* monoclinic LiSrB3S6 (Cc): PBE+D3 effective mass of electrons 1.98 m_0
* trigonal Ti3Ta3Al2C4 (P-3m1): DFT (PBEsol) D(E) averaged from about 0.4 eV below to about 0.4 eV above EF 0.308 states/eV per atom